Computed values

| Crystal | Symmetry | Case | Theory | Result |
|---|---|---|---|---|
| AgAlMo2O8 | P2/c, No. 13 | - | HSE06@PBE | calculated Eg 3.6 eV |
| SiGe | P63/mmc, No. 194 | - | GFN1-xTB (tight binding) | volume per atom 19 Å³ per atom |
| cubic LuH2 | - | -0.5% biaxial strain in the (111) plane | PBEsol | min. optical phonon freq. at Γ (imag. as negative) 1002 1/cm |
| Ir2Co3 | Immm, No. 71 | - | PBE | net magnetic moment μ 1.0 μB/atom |